## Nb₄Mo₂Co₇ [#160], +3.6% biaxial strain in the (0001) plane
MACE-MPA-0 (machine-learned potential) results
total energy per atom referenced to zero strain: 33.47 meV per atom
⟨σ∥⟩ (tension positive): 10.52 GPa

## NaAu₃HfTe₄ [#215], +1.2% biaxial strain in the (001) plane
PET-MAD-S 1.6+D3(BJ) (machine-learned potential) results
total energy per atom referenced to zero strain: 1.387 meV per atom
⟨σ∥⟩ (tension positive): 0.625 GPa

## Nb7Ni [R-3m], +1% uniaxial strain along [11-20], other dimensions held
GFN1-xTB (tight binding) results
total energy per atom referenced to zero strain: 0.987 meV per atom
σ (uniaxial, tension positive): 1.109 GPa

## Li₇NbO₆ [#146], +2% biaxial strain in the (11-20) plane, other dimensions held
MACE-MPA-0 (machine-learned potential) results
total energy per atom referenced to zero strain: 5.294 meV per atom
⟨σ∥⟩ (tension positive): 4.178 GPa

## YHf₂Al₄ [#139], +1.6% biaxial strain in the (001) plane, other dimensions held
r2SCAN meta-GGA results
total energy per atom referenced to zero strain: 7.639 meV per atom
⟨σ∥⟩ (tension positive): 3.743 GPa

## V₂TiSi₂C₅ [#156], +0.5% biaxial strain in the (0001) plane
DFT (PBEsol) results
total energy per atom referenced to zero strain: 0.643 meV per atom
⟨σ∥⟩ (tension positive): 1.960 GPa

## Hf2Zr2CN3 [P3m1], +3% biaxial strain in the (0001) plane, other dimensions held
MACE-MPA-0 (machine-learned potential) results
total energy per atom referenced to zero strain: 40.98 meV per atom
⟨σ∥⟩ (tension positive): 16.77 GPa

## Y3Zn2Ga [P-3m1], +1.6% biaxial strain in the (0001) plane
SevenNet-0 (machine-learned potential) results
total energy per atom referenced to zero strain: 3.155 meV per atom
⟨σ∥⟩ (tension positive): 1.350 GPa

## Cs₂InBiI₆ [#225], +3% biaxial strain in the (111) plane, other dimensions held
PET-OMAD-S (machine-learned potential) results
total energy per atom referenced to zero strain: 4.060 meV per atom
⟨σ∥⟩ (tension positive): 0.529 GPa

## RhCu7 [Fm-3m], -1% biaxial strain in the (001) plane
GFN1-xTB (tight binding) results
total energy per atom referenced to zero strain: 0.386 meV per atom
⟨σ∥⟩ (tension positive): -0.769 GPa

## Ta₇Mo [#123], +2% biaxial strain in the (001) plane
DFT (PBEsol) results
remark: doubtful
total energy per atom referenced to zero strain: 10.49 meV per atom

## ScAg5 [C2/m], +2% biaxial strain in the (010) plane
HSE06 hybrid DFT results
remark: doubtful
total energy per atom referenced to zero strain: 2.354 meV per atom

## monoclinic Cu2SiS3 [Cc], +1.8% shear strain between [100] and [010]
PET-OMat-S (machine-learned potential) results
total energy per atom referenced to zero strain: 0.688 meV per atom
shear component of the stress tensor: 0.689 GPa

## Sb₄Te₃ [#166], +5.4% shear strain between [11-20] and [0001]
PET-OMat-S (machine-learned potential) results
total energy per atom referenced to zero strain: 4.732 meV per atom
shear component of the stress tensor: 0.833 GPa

## Ca₂N₂Br [#15], +0.5% biaxial strain in the (010) plane
r2SCAN meta-GGA results
total energy per atom referenced to zero strain: 0.229 meV per atom
⟨σ∥⟩ (tension positive): 0.499 GPa

## CdI2-type SiS2 [P-3m1], +6.75% shear strain between [0001] and [1-100]
PBEsol+D3(BJ) results
total energy per atom referenced to zero strain: 4.136 meV per atom
shear component of the stress tensor: 1.009 GPa

## InMnVF₆ [#149], -3.6% uniaxial strain along [11-20], other dimensions held
r2SCAN meta-GGA results
remark: doubtful: the cells may be in different spin or electronic states, so their differences needn't come from the stated change
total energy per atom referenced to zero strain: -15.02 meV per atom

## MoSiGe [#153], +0.75% biaxial strain in the (11-20) plane
PET-MAD-S 1.6 (machine-learned potential) results
total energy per atom referenced to zero strain: 1.928 meV per atom
⟨σ∥⟩ (tension positive): 2.957 GPa

## HfZr₄Zn [#123], -1.5% biaxial strain in the (100) plane
PET-OMat-S (machine-learned potential) results
total energy per atom referenced to zero strain: 4.558 meV per atom
⟨σ∥⟩ (tension positive): -2.232 GPa

## Co₂Cu₅Al [#166], +1.5% uniaxial strain along [0001]
MACE-MPA-0 (machine-learned potential) results
total energy per atom referenced to zero strain: 1.689 meV per atom
σ (uniaxial, tension positive): 2.953 GPa

## Fe₃Sn [#194], -0.5% biaxial strain in the (10-10) plane
HSEsol results
remark: doubtful
total energy per atom referenced to zero strain: 0.501 meV per atom
⟨σ∥⟩ (tension positive): -0.888 GPa

## InGa4P3Sb2 [Imm2], -0.8% uniaxial strain along [001]
N12 results
total energy per atom referenced to zero strain: 0.400 meV per atom
σ (uniaxial, tension positive): -0.591 GPa

## HfSnS₄ [#12], +1.5% biaxial strain in the (100) plane
r2SCAN+D3(BJ) results
total energy per atom referenced to zero strain: 4.812 meV per atom
⟨σ∥⟩ (tension positive): 2.279 GPa

## Pd₄Cu₃Sn₂ [#12], +2% biaxial strain in the (100) plane
SevenNet-l3i5 (machine-learned potential) results
total energy per atom referenced to zero strain: 6.034 meV per atom
⟨σ∥⟩ (tension positive): 3.102 GPa

## ordered Cd₀.₂₅Hg₀.₇₅S₀.₅Te₀.₅ [#160], +2% uniaxial strain along [1-100], other dimensions held
r2SCAN meta-GGA results
total energy per atom referenced to zero strain: 2.291 meV per atom
σ (uniaxial, tension positive): 1.303 GPa

## La2Zr2O7 [Fd-3m], +1.2% biaxial strain in the (111) plane
DFT (PBEsol) results
total energy per atom referenced to zero strain: 3.914 meV per atom
⟨σ∥⟩ (tension positive): 3.646 GPa

## cubic K2SnCl6 [Fm-3m], -2% biaxial strain in the (001) plane
PET-OMat-S (machine-learned potential) results
total energy per atom referenced to zero strain: 1.432 meV per atom
⟨σ∥⟩ (tension positive): -0.405 GPa

## TiCrP [#189], +1.6% biaxial strain in the (0001) plane
PET-OMat-S (machine-learned potential) results
total energy per atom referenced to zero strain: 9.166 meV per atom
⟨σ∥⟩ (tension positive): 7.016 GPa

## Ta₂Co [#140], +1% biaxial strain in the (110) plane
DFT (PBEsol) results
total energy per atom referenced to zero strain: 2.963 meV per atom
⟨σ∥⟩ (tension positive): 3.062 GPa

## Mn₃CuAl₄ [#47], -1.2% biaxial strain in the (001) plane
SevenNet-l3i5 (machine-learned potential) results
total energy per atom referenced to zero strain: 3.222 meV per atom
⟨σ∥⟩ (tension positive): -3.498 GPa

## cubic cesium lead bromide, -3% uniaxial strain along [001]
PET-OMAD-S (machine-learned potential) results
total energy per atom referenced to zero strain: 6.358 meV per atom
σ (uniaxial, tension positive): -1.769 GPa

## Mn2SnPb3 [Fmm2], +2.4% biaxial strain in the (001) plane
PET-OMat-S (machine-learned potential) results
total energy per atom referenced to zero strain: 6.689 meV per atom
⟨σ∥⟩ (tension positive): 1.781 GPa